Computed values

crystal  space group  method  calculated energy band gap [eV]
V₂ZrCaO₈  C2/c  HSE06  4.2